methylated amorphous SiO2 (a model of SiOCH), with 2.8 Si-CH3 and 1.4 OH per nm², reaction O-[C5H15N2Si]* + Ru(EtCp)2 → O-Ru(EtCp)* + [C5H15N2Si]EtCp (Ru(EtCp)2 = bis(ethylcyclopentadienyl)ruthenium) at a full inhibitor layer of tris(dimethylamino)(methyl)silane (bound by SiMe(NMe2)3 + H* → SiC5H15N2* + C2H7N; 0.7 per nm²), 1.45 nm² cell, gas at 10 Pa; transition-state theory on rev-vdW-DF2//r2SCAN+rVV10 (remark: not checked against measurements; from a constrained structure, not a true saddle; one patch of a glass that a learned potential made; the final products' energy is unknown; the slab may have a lower form; with estimated vibrations); log10 of the net rate per site in s⁻¹, ignoring competing reactions (150 °C): -43.5; log10 of the net rate per site in s⁻¹, ignoring competing reactions (250 °C): -35.4; log10 of the net rate per site in s⁻¹, ignoring competing reactions (350 °C): -29.9
amorphous Si3N4 with 4.3 NH2 and 4.3 NH per nm², reaction N-H* + Ru(dmpd)2 → N-Ru(dmpd)* + Hdmpd (Ru(dmpd)2 = bis(2,4-dimethylpentadienyl)ruthenium) at a full inhibitor layer of acetic acid (bound by AcOH + NH2* → C2H3O2* + NH3; 4.3 per nm²), less one molecule per cell,, 1.16 nm² cell, gas at 10 Pa; transition-state theory on r2SCAN+rVV10 (remark: not checked against measurements; a spectator ligand has slipped on or left its metal; its edge-sharing tetrahedra may be unusually reactive; one patch of a glass that a learned potential made; the slab has a lower form; with estimated vibrations); log10 of the net rate per site in s⁻¹, ignoring competing reactions (150 °C): -28.0; log10 of the net rate per site in s⁻¹, ignoring competing reactions (250 °C): -23.1; log10 of the net rate per site in s⁻¹, ignoring competing reactions (350 °C): -19.7
amorphous TiO2 with 4.1 OH per nm², reaction C4H9S* + H2 → BuSH + H* at a full inhibitor layer of butanethiol (bound by BuSH + OH* → C4H9S* + H2O; 2.7 per nm²), 1.46 nm² cell, gas at 10 Pa; transition-state theory on HSE06-D3(BJ)//r2SCAN+rVV10 (remark: r2SCAN+rVV10 missed its lab check on layers' densities and losses; one patch of a glass that a learned potential made; the loss may only thin the layer); log10 of the net rate per site in s⁻¹, ignoring competing reactions (150 °C): -13.6; log10 of the net rate per site in s⁻¹, ignoring competing reactions (250 °C): -9.5; log10 of the net rate per site in s⁻¹, ignoring competing reactions (350 °C): -6.8; log10 of the net rate per site in s⁻¹, ignoring competing reactions (450 °C): -4.9
hydroxyl-covered wurtzite ZnO(0001) (bridging OH coverage 5.6 nm⁻²), reaction OH* + aniline → NHPh* + H2O, surface cell area 1.08 nm², p = 10 Pa; transition-state theory on optB88-vdW//r2SCAN+rVV10 (remark: r2SCAN+rVV10 missed its lab check on sticking probabilities; includes a rearrangement of the surface; no saddle was found; the polar slab has an unscreened field); log10 of the net rate per site in s⁻¹, ignoring competing reactions (150 °C): 1.8; log10 of the net rate per site in s⁻¹, ignoring competing reactions (250 °C): 4.1; log10 of the net rate per site in s⁻¹, ignoring competing reactions (350 °C): 4.0; log10 of the net rate per site in s⁻¹, ignoring competing reactions (450 °C): 3.8
Cu2O(100) with 5.6 bridging OH per nm² (a model of copper's native oxide), reaction O-H* + Hf(MeCp)2Me(OMe) → O-Hf(MeCp)2Me* + MeOH (Hf(MeCp)2Me(OMe) = methoxo(methyl)bis(methylcyclopentadienyl)hafnium), 1.43 nm² cell, gas at 10 Pa; transition-state theory on optB88-vdW//r2SCAN+rVV10 (remark: r2SCAN+rVV10 missed its lab check on sticking probabilities); log10 of the net rate per site in s⁻¹, ignoring competing reactions (150 °C): 2.1; log10 of the net rate per site in s⁻¹, ignoring competing reactions (250 °C): 0.8; log10 of the net rate per site in s⁻¹, ignoring competing reactions (350 °C): 0.0; log10 of the net rate per site in s⁻¹, ignoring competing reactions (450 °C): -0.6
clean Cu(111) surface, reaction [C4H9S]* + SiH2I2 → I* + [C4H9S]SiH2I* at a full inhibitor layer of butanethiol (bound by BuSH → C4H9S* + ½ H2; 6.1 per nm²), surface cell area 1.48 nm², p = 10 Pa; transition-state theory on optB88-vdW//r2SCAN+rVV10 (remark: not checked against measurements; a higher saddle may lie on the way; a product has no bond to the surface, and might desorb; an inhibitor lifts off the surface, over an unknown barrier; from a constrained structure, not a true saddle; includes a rearrangement of the surface; the product can fall back, so it assumes a further step that takes 1 s; the top may be a constrained point on the way into the layer; with estimated vibrations); log10 of the net rate per site in s⁻¹, ignoring competing reactions (250 °C): -18.7; log10 of the net rate per site in s⁻¹, ignoring competing reactions (400 °C): -14.8; log10 of the net rate per site in s⁻¹, ignoring competing reactions (550 °C): -14.2
a-Ta₂O₅ with an OH site density of 4.7 sites/nm², reaction Hf(OiPr)4 → Hf(OiPr)3* + OiPr* (Hf(OiPr)4 = tetraisopropoxohafnium), surface cell area 1.27 nm², p = 10 Pa; transition-state theory on rev-vdW-DF2//r2SCAN+rVV10 (remark: this method missed its lab check on sticking probabilities; crowded by its periodic images; one patch of a glass that a learned potential made; the adsorbed molecule has a nearly broken bond; the product can fall back, so it assumes a further step that takes 1 s; the saddle may be that of another motion; the slab has a lower form; with estimated vibrations); log10 of the net rate per site in s⁻¹, ignoring competing reactions (150 °C): 4.1; log10 of the net rate per site in s⁻¹, ignoring competing reactions (250 °C): 4.0; log10 of the net rate per site in s⁻¹, ignoring competing reactions (350 °C): 2.1; log10 of the net rate per site in s⁻¹, ignoring competing reactions (450 °C): -0.8
clean W(110) surface, reaction SiH(NMe2)3 → SiH(NMe2)2* + NMe2* (SiH(NMe2)3 = tris(dimethylamino)silane) at a full inhibitor layer of butanethiol (bound by BuSH → C4H9* + S* + ½ H2; 2.7 per nm²), surface cell area 1.48 nm², p = 10 Pa; transition-state theory on rev-vdW-DF2//r2SCAN+rVV10 (remark: not checked against measurements; an unconfirmed saddle; the inhibitors move aside, over an unknown barrier; the product can fall back, so it assumes a further step that takes 1 s; with estimated vibrations); log10 of the net rate per site in s⁻¹, ignoring competing reactions (150 °C): -26.7; log10 of the net rate per site in s⁻¹, ignoring competing reactions (250 °C): -24.8; log10 of the net rate per site in s⁻¹, ignoring competing reactions (350 °C): -23.6
a-HfO₂ with an OH site density of 6.7 sites/nm², reaction Hf(NMe2)4 → HfC8H24N4(H)* (in which the surface's O-H bond parts, with what it took from the surface in brackets; Hf(NMe2)4 = tetrakis(dimethylamido)hafnium) at a full inhibitor layer of iodoethane (bound by EtI → C2H5* + I*; 1.7 per nm²), less one molecule per cell,, surface cell area 1.19 nm², p = 10 Pa; transition-state theory on HSE06-D3(BJ)//r2SCAN+rVV10 (remark: not checked against measurements; one patch of a glass that a learned potential made; the product can fall back, so it assumes a further step that takes 1 s; with estimated vibrations); log10 of the net rate per site in s⁻¹, ignoring competing reactions (150 °C): 4.1; log10 of the net rate per site in s⁻¹, ignoring competing reactions (250 °C): 0.0; log10 of the net rate per site in s⁻¹, ignoring competing reactions (350 °C): -3.3
amorphous WO₃ with 4.1 × 10¹⁴ OH/cm² (model of W native oxide), reaction Ru(EtCp)2 → Ru(EtCp)* + EtCp* (Ru(EtCp)2 = bis(ethylcyclopentadienyl)ruthenium), surface cell area 1.46 nm², p = 10 Pa; transition-state theory on optB88-vdW//r2SCAN+rVV10 (remark: r2SCAN+rVV10 missed its lab check on sticking probabilities; a higher saddle may lie on the way; one patch of a glass that a learned potential made; the product can fall back, so it assumes a further step that takes 1 s; the saddle covers only part of the step; with estimated vibrations); log10 of the net rate per site in s⁻¹, ignoring competing reactions (150 °C): -20.4; log10 of the net rate per site in s⁻¹, ignoring competing reactions (250 °C): -18.5; log10 of the net rate per site in s⁻¹, ignoring competing reactions (350 °C): -17.8; log10 of the net rate per site in s⁻¹, ignoring competing reactions (450 °C): -17.3
clean Ru(0001) surface, reaction HfCp(NMe2)3 → C11H22HfN3* + H* (by C-H scission; HfCp(NMe2)3 = (cyclopentadienyl)tris(dimethylamido)hafnium) at a full inhibitor layer of N,N-dimethylaniline (bound by PhNMe2 → C8H10N* + ½ H2; 1.9 per nm²), surface cell area 1.57 nm², p = 10 Pa; transition-state theory on optB88-vdW//r2SCAN+rVV10 (remark: not checked against measurements; a product has no bond to the surface, and might desorb; assumes that the H is carried off; with estimated vibrations); log10 of the net rate per site in s⁻¹, ignoring competing reactions (150 °C): -12.0; log10 of the net rate per site in s⁻¹, ignoring competing reactions (250 °C): -11.0; log10 of the net rate per site in s⁻¹, ignoring competing reactions (350 °C): -10.4
Mo native oxide, modeled as a-MoO₃ with 4.1 OH/nm², reaction RuO4 → RuO4 (which only trades O with the surface, and is left with no bond to it), surface cell area 1.46 nm², p = 10 Pa; transition-state theory on optB88-vdW//r2SCAN+rVV10 (remark: r2SCAN+rVV10 missed its lab check on sticking probabilities; a product has no bond to the surface, and might desorb; an upper limit; from a constrained structure, not a true saddle; one patch of a glass that a learned potential made; the product can fall back, so it assumes a further step that takes 1 s; with estimated vibrations); log10 of the net rate per site in s⁻¹, ignoring competing reactions (150 °C): -6.6; log10 of the net rate per site in s⁻¹, ignoring competing reactions (250 °C): -7.2; log10 of the net rate per site in s⁻¹, ignoring competing reactions (350 °C): -7.9; log10 of the net rate per site in s⁻¹, ignoring competing reactions (450 °C): -8.4
monoclinic ZrO₂(1̄11), hydroxylated (4.5 bridging OH per nm²), reaction O-[C3H9Si]* + MoO2Cl2 → O-MoO2Cl* + [C3H9Si]Cl at a full inhibitor layer of (dimethylamino)trimethylsilane (bound by SiMe3(NMe2) + H* → SiC3H9* + C2H7N; 3.0 per nm²), surface cell area 1.33 nm², p = 10 Pa; transition-state theory on HSE06-D3(BJ)//r2SCAN+rVV10 (remark: not checked against measurements; from a constrained structure, not a true saddle; the top may be a constrained point on the way into the layer; with estimated vibrations); log10 of the net rate per site in s⁻¹, ignoring competing reactions (250 °C): -6.7; log10 of the net rate per site in s⁻¹, ignoring competing reactions (400 °C): -5.5; log10 of the net rate per site in s⁻¹, ignoring competing reactions (550 °C): -4.8
wurtzite CoO(0001) with 5.7 bridging OH per nm² (a model of cobalt's native oxide), reaction Ru(EtCp)2 → C14H17Ru* + H* (by C-H scission, and then H2O leaves to the gas; Ru(EtCp)2 = bis(ethylcyclopentadienyl)ruthenium) at a full inhibitor layer of acetylacetone (enol) (bound by Hacac + OH* → C5H7O2* + H2O; 2.8 per nm²), less one molecule per cell,, 1.40 nm² cell, gas at 10 Pa; transition-state theory on optB88-vdW//r2SCAN+rVV10 (remark: not checked against measurements; an unconfirmed saddle; this method nearly closes the oxide's gap; with estimated vibrations); log10 of the net rate per site in s⁻¹, ignoring competing reactions (150 °C): -6.4; log10 of the net rate per site in s⁻¹, ignoring competing reactions (250 °C): -4.6; log10 of the net rate per site in s⁻¹, ignoring competing reactions (350 °C): -3.5
a-Al₂O₃ with an OH site density of 7.2 sites/nm², reaction O-H* + AlMe2(OiPr) → O-AlMe2* + iPrOH (AlMe2(OiPr) = isopropoxodimethylaluminium) at a full inhibitor layer of acetylacetone (enol) (bound by Hacac + OH* → C5H7O2* + H2O; 3.6 per nm²), surface cell area 1.11 nm², p = 10 Pa; transition-state theory on r2SCAN+rVV10 (remark: not checked against measurements; one patch of a glass that a learned potential made; the slab has a lower form; with estimated vibrations); log10 of the net rate per site in s⁻¹, ignoring competing reactions (150 °C): -12.4; log10 of the net rate per site in s⁻¹, ignoring competing reactions (250 °C): -9.1; log10 of the net rate per site in s⁻¹, ignoring competing reactions (350 °C): -8.0
Si(110) slab with one H adsorbed on each Si atom of the top layer, reaction Si-H* + SiH3Cl → Si-SiH2Cl* + H2, surface cell area 1.25 nm², p = 10 Pa; transition-state theory on optB88-vdW//r2SCAN+rVV10 (remark: r2SCAN+rVV10 missed its lab check on sticking probabilities; with estimated vibrations); log10 of the net rate per site in s⁻¹, ignoring competing reactions (150 °C): -22.4; log10 of the net rate per site in s⁻¹, ignoring competing reactions (250 °C): -17.9; log10 of the net rate per site in s⁻¹, ignoring competing reactions (350 °C): -14.8; log10 of the net rate per site in s⁻¹, ignoring competing reactions (450 °C): -12.5